formula; symmetry; theory; result
CsRbTlBi; Imm2; r²SCAN+rVV10; "plasma frequency 0.46 eV; rms Fermi velocity 1.72 ×10⁵ m/s; resistivity times mean free path 425 ×10⁻¹⁶ Ω m²; lowest plasma frequency 0.31 eV; highest plasma frequency 0.54 eV; resistivity times mean free path along best axis 322 ×10⁻¹⁶ Ω m²"
Sc6BiSe3; P21/m, No. 11; r2SCAN; "plasma frequency 1.69 eV; rms Fermi velocity 1.96 ×10⁵ m/s; resistivity times mean free path 37.0 ×10⁻¹⁶ Ω m²; lowest plasma frequency 1.38 eV; highest plasma frequency 2.11 eV; resistivity times mean free path along best axis 25.7 ×10⁻¹⁶ Ω m²"
GaRuBaP; P4/nmm, No. 129; r2SCAN; "plasma frequency 4.61 eV; rms Fermi velocity 7.72 ×10⁵ m/s; resistivity times mean free path 20.6 ×10⁻¹⁶ Ω m²; lowest plasma frequency 1.02 eV; highest plasma frequency 5.60 eV; resistivity times mean free path along best axis 14.1 ×10⁻¹⁶ Ω m²"
AgCuSb; F-43m, No. 216; r2SCAN; "plasma frequency 6.97 eV; rms Fermi velocity 10.5 ×10⁵ m/s; resistivity times mean free path 10.8 ×10⁻¹⁶ Ω m²"
Al2Zn3Ca; Cmcm, No. 63; r2SCAN; "plasma frequency 4.13 eV; rms Fermi velocity 7.52 ×10⁵ m/s; resistivity times mean free path 22.6 ×10⁻¹⁶ Ω m²; lowest plasma frequency 2.68 eV; highest plasma frequency 4.90 eV; resistivity times mean free path along best axis 16.2 ×10⁻¹⁶ Ω m²"
CuLa2N; Cmcm, No. 63; r2SCAN; "plasma frequency 3.57 eV; rms Fermi velocity 3.95 ×10⁵ m/s; resistivity times mean free path 16.4 ×10⁻¹⁶ Ω m²; lowest plasma frequency 2.34 eV; highest plasma frequency 4.05 eV; resistivity times mean free path along best axis 13.0 ×10⁻¹⁶ Ω m²"
HfTi3Fe4; P4/mmm; r2SCAN; "plasma frequency 2.98 eV; rms Fermi velocity 5.02 ×10⁵ m/s; resistivity times mean free path 29.5 ×10⁻¹⁶ Ω m²; lowest plasma frequency 2.93 eV; highest plasma frequency 3.08 eV; resistivity times mean free path along best axis 27.7 ×10⁻¹⁶ Ω m²"
Al2Au4MgY; R-3m, No. 166; r2SCAN; "plasma frequency 5.91 eV; rms Fermi velocity 8.24 ×10⁵ m/s; resistivity times mean free path 12.2 ×10⁻¹⁶ Ω m²; lowest plasma frequency 4.97 eV; highest plasma frequency 6.32 eV; resistivity times mean free path along best axis 11.0 ×10⁻¹⁶ Ω m²"
Ga2Pd4La; P42/mnm, No. 136; r2SCAN; "plasma frequency 3.91 eV; rms Fermi velocity 5.20 ×10⁵ m/s; resistivity times mean free path 17.5 ×10⁻¹⁶ Ω m²; lowest plasma frequency 3.22 eV; highest plasma frequency 5.02 eV; resistivity times mean free path along best axis 11.0 ×10⁻¹⁶ Ω m²"
Hf2Co3Cu4; Fmmm; r2SCAN; "plasma frequency 3.42 eV; rms Fermi velocity 3.24 ×10⁵ m/s; resistivity times mean free path 15.3 ×10⁻¹⁶ Ω m²; lowest plasma frequency 3.14 eV; highest plasma frequency 3.72 eV; resistivity times mean free path along best axis 13.6 ×10⁻¹⁶ Ω m²"
AlMg2La; Cmcm, No. 63; r2SCAN; "plasma frequency 2.23 eV; rms Fermi velocity 3.92 ×10⁵ m/s; resistivity times mean free path 40.7 ×10⁻¹⁶ Ω m²; lowest plasma frequency 2.12 eV; highest plasma frequency 2.33 eV; resistivity times mean free path along best axis 37.5 ×10⁻¹⁶ Ω m²"
PtIr2Mg6; P-3m1, No. 164; r2SCAN; "plasma frequency 4.68 eV; rms Fermi velocity 8.23 ×10⁵ m/s; resistivity times mean free path 19.2 ×10⁻¹⁶ Ω m²; lowest plasma frequency 3.91 eV; highest plasma frequency 5.02 eV; resistivity times mean free path along best axis 17.0 ×10⁻¹⁶ Ω m²"